DFT results

* ordered Hf0.5Zr0.5O2 (Pc, monoclinic), O vacancy, polar orthorhombic phase, Hf and Zr in alternate (001) planes, charge -1, spin 1/2, on the O site with 2 Hf and 2 Zr at a mean 2.19 Å, about C1 symmetry, nucleus: Zr with 6 O at 2.10 to 2.42 Å, with the most spin: DD-PBE0 on HSE06 geometries (remark: hardly checked against measurements for such a metal; the orbital term is left out, and may be large; the isotropic part lacks core polarization) axial hyperfine parameter b of ⁹¹Zr (defined by A∥ = a + 2b) 7.38 MHz